Simulation summary

compound  space group  case  theory  remark  result
CuGeP2  Fdd2  -  DFT-r2SCAN  -  density of states within about 0.4 eV of the Fermi energy 0.438 states/eV per atom
TaS₂ (tantalum disulfide)  Fmm2, #42  relaxed from Cmm2  r²SCAN+D3(BJ)  -  density of states within about 0.4 eV of the Fermi energy 0.614 states/eV per atom; total energy with respect to the Fmm2 structure 0.40 meV/atom
BiTh  R3̄m, #166  -  DFT-HSE06  -  density of states within about 0.4 eV of the Fermi energy 0.873 states/eV per atom
ordered Hf₀.₅Zr₀.₅Fe₂  P3̄m1, #164  -  DFT-PBEsol  -  density of states within about 0.4 eV of the Fermi energy 1.001 states/eV per atom; DOS spin polarization near EF -8.89 %; maximum local spin moment 1.686 Bohr magnetons
CuNi₈PtSn₂  P3m1, #156  -  r²SCAN+rVV10  -  density of states within about 0.4 eV of the Fermi energy 1.053 states/eV per atom
Hf₄Se₅TaTe₅  P3m1, #156  -  DFT-HSE06  -  density of states within about 0.4 eV of the Fermi energy 0.172 states/eV per atom
SSeU  Pnma, #62  under uniaxial strain of +0.5% in the [100] direction  DFT-PBEsol  -  density of states within about 0.4 eV of the Fermi energy 1.927 states/eV per atom; DOS spin polarization near EF 91.86 %; maximum local spin moment 1.792 Bohr magnetons; ΔE vs. the undeformed cell 0.200 meV/atom; stress along the uniaxial loading direction (positive for tension) 0.492 GPa
La8In6AlTl  Fmm2  -  DFT-r2SCAN  -  density of states within about 0.4 eV of the Fermi energy 0.994 states/eV per atom
C₆Si₃Ta₂Ti  P3m1, #156  under biaxial strain of +2% in the (112̄0) plane  HSEsol  doubtful: the average over energy may be far from the value at the Fermi level itself, and can even change the other way  density of states within about 0.4 eV of the Fermi energy 0.248 states/eV per atom
NbS₈WZr₂  P3m1, #156  at a pressure of 1 GPa  DFT-PBEsol  -  density of states within about 0.4 eV of the Fermi energy 0.360 states/eV per atom
Al₄GeRu₆Si  C2/m, #12  +1% axial strain along [100] at fixed cross-section  WC  -  density of states within about 0.4 eV of the Fermi energy 0.577 states/eV per atom
ordered ZrSe₁.₆Te₀.₄  P3m1, #156  under biaxial strain of -1% in the (0001) plane  rev-vdW-DF2  -  density of states within about 0.4 eV of the Fermi energy 0.241 states/eV per atom; ΔE vs. the undeformed cell 1.704 meV/atom; mean in-plane stress σ∥ (positive = tensile) -1.055 GPa
Ti4Ru2NiAl9  P4mm  -  DFT-PBEsol  -  density of states within about 0.4 eV of the Fermi energy 0.693 states/eV per atom; modulus of rigidity (Hill average) 68.88 GPa; E_VRH 177.4 GPa; C11 210.9 GPa; C12 94.18 GPa; C13 114.4 GPa
Ta3W2Al6  Cmmm  -  DFT-r2SCAN  -  density of states within about 0.4 eV of the Fermi energy 0.451 states/eV per atom
MoTi5ZrN7  R3m  -  DFT-PBEsol  -  density of states within about 0.4 eV of the Fermi energy 0.431 states/eV per atom
Au₅Mn  Pmmn, #59  ferromagnetic (010) sheets with alternating magnetization  r²SCAN-L  -  density of states within about 0.4 eV of the Fermi energy 0.344 states/eV per atom; maximum local spin moment 4.180 Bohr magnetons